Calculated properties

ωB97M-V//ωB97X-D3(BJ) run on gaseous SeO2, name: selenium dioxide (remark: not checked against measurements) finished: first adiabatic ionization energy = 11.57 eV, vertical EA = 1.68 eV, anion VDE = 2.14 eV
CCSD(T)//ωB97X-D3(BJ) run on gaseous Ni(MeCp), name: (methylcyclopentadienyl)nickel (remark: a ground state's spin is unsure) finished: first adiabatic ionization energy = 6.73 eV
CCSD(T)//ωB97X-D3(BJ) run on gaseous PtI4, name: platinum tetraiodide (remark: not checked against measurements) finished: adiabatic ionization energy (rearranged cation) = 8.07 eV, EA_adiab = 4.40 eV
CCSD(T)//ωB97X-D3(BJ) run on gaseous PtO2, name: platinum dioxide (remark: a large triples correction) finished: first adiabatic ionization energy = 12.08 eV
ωB97M-V//ωB97X-D3(BJ) run on gaseous GeH3I, name: iodogermane (remark: not checked against measurements) finished: first adiabatic ionization energy = 9.23 eV, EA_adiab = 0.70 eV
PBE0-D3(BJ)//ωB97X-D3(BJ) run on gaseous HCl, name: hydrogen chloride (remark: not checked against measurements) finished: first adiabatic ionization energy = 12.60 eV
ωB97M-V//ωB97X-D3(BJ) run on gaseous InBr2(OMe2), name: dibromo(dimethyl ether)indium (remark: not checked against measurements) finished: first adiabatic ionization energy = 6.74 eV
ωB97M-V//ωB97X-D3(BJ) run on gaseous MnMe, name: methylmanganese (remark: not checked against measurements; a ground state's spin is unsure) finished: first adiabatic ionization energy = 6.59 eV, vertical EA = 0.96 eV, EA_adiab = 0.99 eV